compound & case & method & remark & energy at the top of the minimum-energy path relative to the unreacted neutral site and isolated H2 [eV] \\
\hline
a regular Hf-O bond near the interface of HfO2 on GaAs(110) & 1.8 Å into the amorphous HfO2 from interface 1, the upper (110) face of GaAs against HfO2, total charge 0, reaction: Hf-O + H2 → Hf-H + H-O & HISS & one path at one site in one model; not checked against measurements & 1.67 \\
regular Si-N bond near the Si3N4/Si(001) interface & 1.7 Å into the amorphous Si3N4 from interface 2, total charge 0, reaction: among the atoms of Si-N + H2, a step that breaks H-H and forms Si-H and N-H & r²SCAN & one path at one site in one model; a more direct path may be much lower; not checked against measurements & 3.22 \\
normal Si-O bond near the interface of a-Al2O3 on a-SiO2 & 0.4 Å into the amorphous Al2O3 from interface 1, total charge 0, reaction: Si-O + H2 → Si-H + H-O & r2SCAN+rVV10 & one path at one site in one model; more than one step, with one saddle converged; not checked against measurements & 2.98 \\
regular Si-O bond near the interface of SiO2 on relaxed Si0.25Ge0.75(001) & 2.1 Å into the amorphous SiO2 from interface 1, total charge 0, reaction: among the atoms of Si-O + H2, a step that breaks Si-O and H-H and forms Si-H and O-H & HSE06 & one path at one site in one model; a more direct path may be much lower; not checked against measurements & 3.10 \\